DFT results

monoclinic Si₂B₁₁P (space group Cm); HSE; computed bandgap energy 2.67 eV
tetragonal Ti₄Ta₇Mn (space group P4/mmm); r²SCAN; mass per unit volume 11.96 g/cm^3; signed distance to the hull of all other phases (positive above) 44 meV per atom; E_coh 6.45 eV/atom; density of states at the Fermi energy 1.23 per eV per atom
Cs7TlMg4CoMn3(CN)24 (space group R3m); r²SCAN (remark: the magnetic order is undecided); maximum on-site magnetic moment 0.59 Bohr magnetons; saturation magnetization 0.02 T; absolute spin polarisation at the Fermi level 100 %; ferromagnetic stabilization energy relative to the lowest competing magnetic order 1 meV per magnetic atom
monoclinic Ta₂Ru₃ (space group C2/m); r²SCAN; formation enthalpy -0.40 eV/atom